Computed values

1. Zn₂SnO₄ (P₄₁₂₂) with In at 3.1×10²¹ cm⁻³ on 12.5% of Zn sites, ordered array of neutral impurities, 4 nearest-neighbor O, pure host's r2SCAN lattice, local symmetry 2, spin-orbit coupling neglected: DFT (r2SCAN) (remark: not checked against measurements; another form is close in energy, and other methods may prefer it) dopant-induced VB edge shift (host-core reference) -0.097 eV, band-unfolding weight of the VBM state 98 %, In-projected weight of the valence-band edge 0.4 %, ΔE_CBM (doped minus undoped, host cores aligned) -0.384 eV, CBM spectral weight 97 %, projection of the CBM state onto In 15 %
2. cubic gallium phosphide, O–vacancy complex (O_P–v_Ga), charge -2, C3v symmetry, local vibrational mode: the 2nd highest of 2, in a phonon gap: DFT (r2SCAN) (remark: its lab check passed, but had no case like this; the cell may be too small) wave number within the harmonic approximation 278 cm-1, harmonic vibrational frequency (64-site supercell, single k-point) 274 cm-1, harmonic vibrational frequency with ¹⁸O substituted for ¹⁶O at the defect O atom 269 cm-1
3. reaction CO* → C* + O* on Si/Ti-terminated C54-TiSi2(131) (axes a < b < c): harmonic transition-state theory on rev-vdW-DF2 (remark: this method missed its lab check on barriers; the surface itself rearranges) log10(k_rev/s⁻¹) at 300 °C, per site at unit coverages -4.5
4. splitting of surface-bound Al(CH₃)₂Cl into surface-bound Al(CH₃)₂ and Cl on the Al/Ni-terminated (110) face of NiAl already carrying 3.2 PF₃ adsorbates per square nanometer, slab area 0.94 × 10⁻¹⁴ cm² per cell: harmonic transition-state theory on r2SCAN+rVV10//rev-vdW-DF2 (remark: the same calculation in rev-vdW-DF2 missed its lab check on clean surfaces' barriers; it may split as it lands; no saddle was found on the path; may be too fast, as any rise to the separated fragments isn't counted) base-10 logarithm of the forward reaction rate constant in s⁻¹ at 200 °C 12.4, base-10 logarithm of the forward reaction rate constant in s⁻¹ at 300 °C 12.6, base-10 logarithm of the forward reaction rate constant in s⁻¹ at 400 °C 12.7
5. clean (111) surface of rhodium, band of the Rh-O stretch of O bonded to Mo and Rh (2 modes per cell) at the reacting site before the step MoO2Cl* → MoO2* + Cl* (earlier: MoO2Cl2 dissociates at its bond to Cl), computational cell 1.0 nm² in area: DFT-PBEsol (remark: such values missed their lab check in r2SCAN+rVV10) mean harmonic wavenumber weighted by IR intensity 378 cm-1
6. cleavage of SiHCl₃* into SiHCl₂* + Cl* on a CoSi₂(111) slab terminated by Si and pre-covered by 6.3 CH₂CHCH₂ per nm², slab area 1.12 × 10⁻¹⁴ cm² per cell: harmonic transition-state theory on optB88-vdW//rev-vdW-DF2 (remark: the same calculation in rev-vdW-DF2 missed its lab check on clean surfaces' barriers; the surface itself rearranges; the layer rearranges into a higher form than its reference, and a lower one may exist; an adsorbed state may be short-lived; the search may have missed a lower arrangement of the layer; the barrier may be too low, as DFT didn't follow the whole path) log10(k_rev/s⁻¹) at 300 °C, per site at unit coverages -7.4
7. Ir(CH₂CHCH₂)₃* → Ir(CH₂CHCH₂)₂(CH₂CHCH)* + H* on Ir(211) precovered with 7.7 NH/nm², slab area 1.82 × 10⁻¹⁴ cm² per cell: RPBE//rev-vdW-DF2 (remark: the layer rearranges into a higher form than its reference, and a lower one may exist; the reactant is unbound in this method, so this means little) forward activation barrier from the adsorbed reactant 0.41 eV
8. the reaction CH3CHCH2* → CH2CHCH2* + H* on Si-terminated PtSi(011) (axes b < a < c) precovered with 15.8 Si per nm², 1.58 nm² cell: harmonic transition-state theory on optB88-vdW//rev-vdW-DF2 (remark: the same calculation in rev-vdW-DF2 missed its lab check on clean surfaces' barriers; the surface itself rearranges; the layer rearranges into a lower form than its reference; an adsorbed state may be short-lived; the barrier may be too high, as the path starts above the reactants' lowest state; the search may have missed a lower arrangement of the layer) log10(k_rev/s⁻¹) at 300 °C, per site at unit coverages -1.4
9. SnO₂ (P42/mnm) with a substitutional manganese concentration of 1.1×10²¹ cm⁻³ (4.17% of the tin positions), neutral dopants in a periodic supercell, undoped r2SCAN lattice parameters, without SOC: LAK on r2SCAN geometries (remark: not checked against measurements) magnetic moment per impurity atom 3 Bohr magnetons, local magnetization on Mn 2.93 Bohr magnetons, magnetic moment on the nearest neighbors of Mn -0.04 Bohr magnetons
10. hexagonal lanthanum oxide [#164], F–Ge complex (F_O–Ge_La), charge +1, spin 1/2, on the O site with 6 La at a mean 2.73 Å, about Cs symmetry, nucleus: F with 5 La at 2.54 to 2.91 Å, part of the defect, 3.3 Å from the atom with the most spin: r2SCAN on HSE06 geometries (remark: this charge is never the stable one) spin-up minus spin-down electron count in the atom's Voronoi cell 0.015 electrons
11. pristine RuAl(110), C atom (bonded to H, 2 C and Mg; one of 2 alike) of intact adsorbed MgCp2, surface coverage 1.00 nm⁻²: RPBE ΔSCF on r2SCAN+rVV10 geometries (remark: not checked against measurements; partly dissociated, with a bond stretched by over 18%; at best metastable, as a reacted form is lower) core-level C 1s binding-energy shift (relative to C bonded to H, 2 C and Mg in gaseous MgCp2, after adding the adsorbate-free surface's work function) -1.17 eV
12. tetragonal strontium titanate, Cr on the Ti site, charge +1, spin 1/2, about C1 symmetry, nucleus: Cr with 6 O at 1.75 to 2.11 Å, part of the defect and with the most spin: DD-PBE0 on HSE06 geometries (remark: transition-metal guests' couplings missed their lab check; some of the distortion may be the host's own; the orbital term is left out, and may be large) ⁵³Cr isotropic HFCC a_iso 27.6 MHz, anisotropic hyperfine constant b of ⁵³Cr (A∥ = a + 2b) 25.9 MHz
13. In(OH)₂(H₂O)-PH₂ (InP cluster model) + H2O at TS1 of aqueous In-P bond cleavage, 6 further explicit waters, in pure water, hydrolysis; at this point: H transfer: ωB97M-V/SMD//B3LYP-D4 Wiberg index of the scissile In–P bond to the leaving group 0.72, IAO atomic charge at the In centre 1.44 e, IAO charge on the leaving P -0.02 e
14. a bilayer of HfSSe (S-Hf-Se from the bottom) on ZrS2 sliding from AbC AbC to AbC BcA stacking, sites lettered from the bottom, anions in capitals, strained to a common lattice: r2SCAN+rVV10 (remark: not checked against measurements) lattice parameter a 3.682 Å, ZrS₂ layer biaxial strain 0.14 %, biaxial strain imposed on the HfSSe (S-Hf-Se from the bottom) layer -0.14 %, magnitude of the electrostatic potential drop across a lone HfSSe layer on this lattice 0.052 V, change in the electrostatic potential offset (upper vacuum plateau minus lower) -17.9 mV, magnitude of ΔP_2D/2 on switching (out-of-plane dipole per unit area) 0.079 pC/m
15. the reaction SiH3Cl* → SiH2Cl* + H* on Si-terminated NbSi2(10-12) precovered with 13.7 Si per nm², 1.53 nm² cell: harmonic transition-state theory on optB88-vdW//rev-vdW-DF2 (remark: the same calculation in rev-vdW-DF2 missed its lab check on clean surfaces' barriers; the layer has a lower arrangement that the search missed) base-10 logarithm of the forward reaction rate constant in s⁻¹ at 200 °C 4.9, base-10 logarithm of the forward reaction rate constant in s⁻¹ at 300 °C 6.0, base-10 logarithm of the forward reaction rate constant in s⁻¹ at 400 °C 6.8, log10 of the reactive uptake coefficient per gas-surface collision at T = 300 °C -5.0
16. ZrB₂ (zirconium diboride) [#191], added Ge atom, having replaced one B by kick-out, that B pushed off its site: DFT (r2SCAN) local magnetic moment on Ge 0 Bohr magnetons, relaxation volume 23.8 Å3, closest Ge-B contact 2.05 Å, closest Ge-Zr contact 2.63 Å
17. H-terminated Si(100)-(2×1) (one H per dimer atom), etch step (*Si)2(*SiH)Si• + SF4(g) → (*Si)2(*SiH)SiF + SF3(g) (the dangling bond taking F from SF4), simulation box with 1.18 nm² in-plane area: HSE06-D3(BJ)//r2SCAN+rVV10 with a CCSD(T) cluster correction (remark: not checked against measurements) E_ads = E(surface + reactant) − E(surface) − E(reactant) -0.27 eV
18. amorphous indium-zinc oxide (1:3 In:Zn), Zn atom (bonded to 3 O and 1 H; to 4 O without the defect; 1.91 Å from the defect) at an O vacancy holding two H (charge +2; as one H on metal and a hydroxyl; the missing O was bonded to 4 Zn; nearest metals Zn at 1.9 Å, Zn at 1.9 Å, Zn at 2.1 Å, Zn at 3.2 Å and Zn at 3.4 Å): LAK on r2SCAN geometries (remark: such values missed their lab check; a learned potential made the glass) ⁶⁷Zn quadrupolar coupling constant C_Q 26.9 MHz
19. TiCl₃(a) → TiCl₂(a) + Cl(a) on Ti₅Si₃(0001)-Si/Ti: harmonic transition-state theory on rev-vdW-DF2 (remark: this method missed its lab check on barriers; the program warned about an electronic state) base-10 logarithm of the forward reaction rate constant in s⁻¹ at 200 °C 8.7, base-10 logarithm of the forward reaction rate constant in s⁻¹ at 300 °C 9.4, base-10 logarithm of the forward reaction rate constant in s⁻¹ at 400 °C 9.8, log10(k_rev/s⁻¹) at 300 °C, per site at unit coverages 4.8
20. amorphous In-Ga-Zn oxide (In:Ga:Zn = 1:3:6), O atom (bonded to 1 In, 2 Ga and 1 Zn; 3.91 Å from the defect) at interstitial H (charge -1; as H on metal; nearest metals Zn at 1.6 Å, Zn at 1.8 Å, Ga at 2.5 Å, Zn at 3.1 Å and Zn at 3.3 Å): DFT (r2SCAN) (remark: such values missed their lab check; a learned potential made the glass; usually not the lowest form at this charge) ¹⁷O QCC (C_Q) 3.23 MHz, ηQ 0.56
21. amorphous Y₂O₃ with one added Na atom, q = +1 e, averaged over the simulation cells: DFT (r2SCAN) (remark: not checked against measurements; a learned potential made the glass; a lower path may be missing) energy barrier to migrate 10 Å from the most stable site 3.21 eV
22. freestanding ZnO thin film with (110) surfaces and 10 cation layers derived from the Fm-3m rocksalt structure, 2×2 lateral supercell (A = 51 Å²), top and bottom surfaces each carrying 3 HF: r2SCAN+rVV10 (remark: not checked against measurements) cation interlayer relaxation Δd_1,2 vs. bulk (counted from the surface inward, top and bottom averaged) 13.2 %, cation interlayer relaxation Δd_2,3 vs. bulk (counted from the surface inward, top and bottom averaged) -4.4 %, cation interlayer relaxation Δd_3,4 vs. bulk (counted from the surface inward, top and bottom averaged) 2.5 %, cation interlayer relaxation Δd_4,5 vs. bulk (counted from the surface inward, top and bottom averaged) -1.6 %, cation interlayer relaxation Δd_5,6 vs. bulk (counted from the surface inward, top and bottom averaged) 1.3 %
23. amorphous gallium-zinc oxide (1:5 Ga:Zn), O atom (neighbours Zn at 1.97 Å (which has 3 O), Zn at 1.98 Å (4 O), Zn at 1.98 Å (3 O), Zn at 1.98 Å (4 O); 2.65 Å from the defect) at an O vacancy (charge 0; the missing O was bonded to 4 Zn; nearest metals Zn at 1.5 Å, Zn at 1.8 Å, Zn at 1.9 Å, Zn at 2.5 Å and Zn at 3.3 Å), 1 eV broadening applied, energy calibrant: measured ZnO peak: r2SCAN with half a core hole (remark: such values missed their lab check; a learned potential made the glass) O K-edge onset energy (σ = 0.25 Mb) 531.50 eV, normalized first moment of the O K-edge XAS spectrum over 528–548 eV 539.10 eV, oxygen K-edge absorption peak energy (1st of 4 peaks) 533.5 eV, energy position of oxygen K-edge XANES peak 2 of 4 538.1 eV, energy of the 3rd of 4 peaks in the O K-edge XAS spectrum 543.3 eV, location of the 4th of 4 maxima in the O K-edge absorption cross-section 546.7 eV
24. RuSi (ruthenium monosilicide) [#221], Hf on the Ru site: RPBE on r2SCAN geometries (remark: not checked against measurements; may not be converged with the cell's size) heat of solution of hafnium (references: bulk Hf and bulk Ru) 2.24 eV